We ran DFT (r2SCAN) on Sr₂Co₄GaSi₃ [#99] and found that its nearest-neighbour bond length d(Co–Si) is 2.21 Å, its nearest-neighbour bond length d(Co–Ga) is 2.33 Å, its nearest-neighbour bond length d(Sr–Ga) is 3.19 Å and its nearest-neighbour bond length d(Sr–Si) is 3.21 Å.
When Ni₅Al₃Si₂ [#63] is calculated with DFT (r2SCAN), the average Ni Bader charge is -1.26 e, the average Al Bader charge is 1.92 e and the average Si Bader charge is 0.27 e.
When AcBiSnO₆ [#163] is calculated with r2SCAN shifted to the HSE06 gap, the long-wavelength limit of the optical refractive index n_∞ is 1.96, the ε_∞ is 3.85, the index of refraction n for 589 nm light is 2.01, the long-wavelength Δn is 0.046, the birefringence value (Δn) at λ = 589 nm is 0.050 and the Abbe number is 24.
We ran r2SCAN shifted to the HSE06 gap on Y₃(BO₃)S₃ [#2] and found that its n(589 nm) at 12° from c is 2.35, its refractive index for 589 nm light polarised at an angle of 16° to the a-axis is 2.39 and its refractive index at 589 nm for light polarized at 12° to b is 2.42.
When Sc₅Mg₄Ag [#123] is calculated with DFT (r2SCAN), the DOS at the Fermi level is 0.83 per eV per atom.
When Na2PaUO6 [P21/c] is calculated with DFT (r2SCAN), the ΔH_f is -3.22 eV/atom.
We ran DFT (r2SCAN) on Ti₄VCo₃ [#47] and found that its bulk modulus B_0 is 141 GPa.
When Eu₃O(OH)₄ [#164] is calculated with r2SCAN+rVV10, the (ρλ)_max (worst transport axis) is 915 ×10⁻¹⁶ Ω m² and the spin polarization P of the electric current is 76 %.
We ran DFT (r2SCAN) on Mn₂Pd₃Ga [#65] and found that its DOS at the Fermi level is 0.36 per eV per atom.
We ran DFT (r2SCAN) on CaMgGe₂S₆ [#15] and found that its average volume of calcium atoms by Bader partitioning is 13.3 Å³, its average volume of magnesium atoms by Bader partitioning is 6.2 Å³, its average volume of germanium atoms by Bader partitioning is 13.2 Å³ and its average volume of sulfur atoms by Bader partitioning is 30.2 Å³.
When La₃BiAsO [#11] is calculated with r2SCAN+rVV10, the nearest-neighbour bond length d(La–O) is 2.34 Å, the nearest-neighbour bond length d(La–As) is 3.00 Å and the nearest-neighbour bond length d(La–Bi) is 3.30 Å.
We ran DFT (r2SCAN) on Ba₄CaMg₃ [#47] and found that its Ba 5p orbital occupancy per atom is 6.0 and its centroid of the occupied Ba 5p PDOS (E_F = 0) is -14.30 eV.
When C10H9NO3 [P-1] is calculated with r2SCAN+rVV10, the N 2p orbital occupancy per atom is 3.7 and the N 2p-band center vs. VBM (occupied states) is -4.55 eV.
We ran r2SCAN+rVV10 shifted to the HSE06 gap on CsNi₂Se₃ [#164] and found that its long-wavelength limit of the optical refractive index n_∞ is 3.26, its ε_∞ is 10.6, its index of refraction n for 589 nm light is 3.44, its long-wavelength Δn is 1.041, its birefringence value (Δn) at λ = 589 nm is 0.994 and its direct absorption onset at α = 1 μm⁻¹ is 1.23 eV.
We ran DFT (r2SCAN) on Hf₃NiGe₃ [#12] and found that its theoretical E_g (with SOC) is 0.00 eV.
We ran DFT (r2SCAN) on MoRuP₂ [#194] and found that its imaginary part of the interband dielectric function at 3 eV is 18 and its imaginary part of the interband dielectric function at 5 eV is 12.